Computed values

[r2SCAN meta-GGA] BaRh3Ga2 (space group P6/mmm): spectral width of the hyperbolic region = 0.00 eV, C* (CIE L*C*h) = 5, L* colour parameter = 78, a* (redness/greenness) = -3, color coordinate b* = 4, smallest eigenvalue of the plasma frequency tensor = 3.58 eV
[r2SCAN meta-GGA] Sr3YIr8 (space group P-4m2): spectral width of the hyperbolic region = 0.00 eV, C* (CIE L*C*h) = 4, L* colour parameter = 86, a* (redness/greenness) = -1, color coordinate b* = 4, smallest eigenvalue of the plasma frequency tensor = 2.11 eV
[r2SCAN meta-GGA] MnCuSb2 (space group P-3m1): spectral width of the hyperbolic region = 0.00 eV, C* (CIE L*C*h) = 7, L* colour parameter = 86, a* (redness/greenness) = -3, color coordinate b* = 6, smallest eigenvalue of the plasma frequency tensor = 4.22 eV
[r2SCAN meta-GGA] Ti4SiN3 (space group P63/mmc): spectral width of the hyperbolic region = 0.00 eV, C* (CIE L*C*h) = 14, L* colour parameter = 86, a* (redness/greenness) = -6, color coordinate b* = 12, smallest eigenvalue of the plasma frequency tensor = 4.26 eV
[r2SCAN meta-GGA] HgCd4 (space group I4/mmm): spectral width of the hyperbolic region = 0.00 eV, C* (CIE L*C*h) = 2, L* colour parameter = 94, a* (redness/greenness) = -1, color coordinate b* = -2, smallest eigenvalue of the plasma frequency tensor = 7.56 eV
[r2SCAN meta-GGA] Ba5Pd2Au5 (space group C2/m): spectral width of the hyperbolic region = 0.00 eV, C* (CIE L*C*h) = 4, L* colour parameter = 69, a* (redness/greenness) = 2, color coordinate b* = 3, smallest eigenvalue of the plasma frequency tensor = 2.33 eV
[r2SCAN meta-GGA] HfZr2C2 (space group Fddd): spectral width of the hyperbolic region = 0.00 eV, C* (CIE L*C*h) = 5, L* colour parameter = 71, a* (redness/greenness) = 2, color coordinate b* = 4, smallest eigenvalue of the plasma frequency tensor = 2.29 eV
[r2SCAN meta-GGA] V4W3Al (space group Pmmm): spectral width of the hyperbolic region = 0.00 eV, C* (CIE L*C*h) = 5, L* colour parameter = 80, a* (redness/greenness) = 0.00, color coordinate b* = 5, smallest eigenvalue of the plasma frequency tensor = 2.84 eV
[r2SCAN meta-GGA] Ca5Cd2 (space group Ibam): spectral width of the hyperbolic region = 0.00 eV, C* (CIE L*C*h) = 3, L* colour parameter = 85, a* (redness/greenness) = 2, color coordinate b* = 2, smallest eigenvalue of the plasma frequency tensor = 2.32 eV
[r²SCAN+rVV10] CuGa2Te4 (space group I-42m): spectral width of the hyperbolic region = 0.24 eV, C* (CIE L*C*h) = 8, L* colour parameter = 59, a* (redness/greenness) = -4, color coordinate b* = -7, smallest eigenvalue of the plasma frequency tensor = 2.34 eV
[r2SCAN meta-GGA] Fe5Al6 (space group I4/mmm): spectral width of the hyperbolic region = 0.21 eV, C* (CIE L*C*h) = 4, L* colour parameter = 73, a* (redness/greenness) = 2, color coordinate b* = 3, smallest eigenvalue of the plasma frequency tensor = 0.69 eV
[r2SCAN meta-GGA] CaPt6P2 (space group Pa-3): spectral width of the hyperbolic region = 0.00 eV, C* (CIE L*C*h) = 5, L* colour parameter = 76, a* (redness/greenness) = 4, color coordinate b* = 3, smallest eigenvalue of the plasma frequency tensor = 1.95 eV